- 4H-silicon carbide, defect pair of vanadium incorporated on the Si sublattice and a F interstitial defect, 4H polytype, charge +1, spin 1/2, on the quasi-cubic site of Si, about C1 symmetry, nucleus: Si with 4 C at 1.87 to 1.89 Å, 3.22 Å from the atom with the most spin: DD-PBE0 on HSE06 geometries (remark: the isotropic part lacks core polarization) isotropic ²⁹Si hyperfine coupling a -9.03 MHz, axial ²⁹Si hyperfine coupling b (A∥ = a + 2b) -0.51 MHz
- diamond cubic Si [Fd-3m], Se on Si's site next to Se on Si's site, charge +1, spin 1/2, about D3d symmetry, nucleus: Si with 4 Si at 2.35 to 2.36 Å, 3.86 Å from the atom with the most spin, mean of 6 alike: HSE06 hybrid DFT (remark: probably depends on the cell's size; sensitive to the k-mesh; the isotropic part lacks core polarization) isotropic ²⁹Si hyperfine coupling a -14.4 MHz, axial ²⁹Si hyperfine coupling b (A∥ = a + 2b) -0.44 MHz